Calculated properties

We ran r²SCAN on V_O near the interface of orthorhombic Hf0.5Zr0.5O2 with its (100) face on amorphous Al2O3 (0.1 Å deep in the a-Al2O3 layer measured from interface 2, bonded to 2 Al, 1 Hf and 1 Zr) (remark: one site in one model; the glass itself may hold the carrier; the same calculation in HSE06 missed its lab check) and found that its thermodynamic transition level (0/-1) with respect to the valence band maximum of orthorhombic Hf0.5Zr0.5O2 is 4.15 eV.